DFT results

Task: estimate the r2SCAN+rVV10 result for Y(0001) on Al-terminated V$_{2}$AlC(0001) (211 MAX structure) (remark: this method failed its lab check).
Answer: work of separation 2.75 J/m^2, adhesion energy W$_{ad}$ (capped at twice the metal's surface energy) 2.42 J/m^2 and contact angle 0 degrees

Task: estimate the r2SCAN+rVV10 result for Pm$\bar{3}$n Nb$_{3}$Sn(110)/Fd$\bar{3}$m La$_{2}$Hf$_{2}$O$_{7}$(110) (remark: this method failed a lab check: work of separation).
Answer: work of separation 1.40 J/m^2

Task: estimate the r2SCAN+rVV10 result for Os(0001) on RuSi(110) (caesium chloride structure).
Answer: work of separation 4.80 J/m^2, adhesion energy W$_{ad}$ (capped at twice the metal's surface energy) 4.80 J/m^2, contact angle 72 degrees and interface distance d$_{int}$ 2.10 angstrom

Task: estimate the r2SCAN+rVV10 result for F$\bar{4}$3m ZnSe(110)/F$\bar{4}$3m CuBr(110).
Answer: work of separation 0.72 J/m^2, closest atomic contact across the interface 2.32 angstrom and interface dipole -0.11 eV

Q: What does r2SCAN+rVV10 give for Pm$\bar{3}$m CoGa(110)/I4$_{1}$/amd CaCrO$_{4}$(100) (remark: this method failed a lab check: work of separation)?
A: The work of separation is 0.73 J/m^2.

Q: What does r2SCAN+rVV10 give for P2$_{1}$ Te$_{2}$O$_{5}$(100)/I4/mmm La$_{2}$O$_{2}$Te(101)?
A: The work of separation is 1.22 J/m^2, the minimum distance across the interface d$_{min}$ is 2.29 angstrom and the interface dipole is 4.72 eV.

Q: What does r2SCAN+rVV10 give for R32 Ni3Se2(10-11) on Fm-3m Co2MnAl(110)?
A: The work of separation is 2.34 J/m^2, the minimum distance across the interface d$_{min}$ is 2.32 angstrom and the contact potential difference Φ(Ni$_{3}$Se$_{2}$) − Φ(Co$_{2}$MnAl) is -0.19 eV.

Q: What does r2SCAN+rVV10 give for Fd-3m TiW(100) [bcc (100)] on P4mm PbTiO3(100) (remark: this method failed a lab check: work of separation)?
A: The work of separation is 2.87 J/m^2.